DFT results

| Formula | Space group | System | Functional | Theoretical band gap [eV] | measured |
|---|---|---|---|---|---|
| Sn₂CuCoAgNi₃ | Pm | - | DFT-r2SCAN | 0.00 | - |
| Sn₂PdLa₈ (001) surface | C2/m | film thickness 19.3 Å | DFT-HSE06 | 0.00 | - |
| ZnKAsO₄ | C2 | - | DFT-PBEsol | 3.13 | - |
| In₄Cu₅Ni₃ (101̄0) surface | P3̄m1 | film thickness 3.7 Å | DFT-HSE06 | 0.00 | - |
| fergusonite LuNbO4 | C2/c | (010) surface, 5.4 Å film | HISS+SOC | 6.47 | - |
| NiSrSi₂ | - | film with its surfaces parallel to the (112̄0) planes, approximately 10 Å thick, indexed in the unit cell of the ordered structure | DFT-PBEsol | 0.00 | - |
| VNiO₄ (110) surface | C2/c | film thickness 9.0 Å | DFT-HSE06 | 2.20 | - |
| LuAu3 | Pmmn | (100) surface, 9.8 Å film | HISS+SOC | 0.00 | - |
| CuPd₃Ba₃ (001) surface | C2/m | film thickness 14.9 Å | DFT-r2SCAN | 0.00 | - |
| GaZnTi | - | film with its surfaces parallel to the (112̄0) planes, ~8 Å thick | r2SCAN-L | 0.00 | - |
| CrMo₃Nb₄ | P4/mmm | - | rev-vdW-DF2 | 0.00 | - |
| TiGe₂ | Pnma | - | TPSS | 0.00 | TiGe2 (Fddd): band gap 0 eV (metallic, no gap) |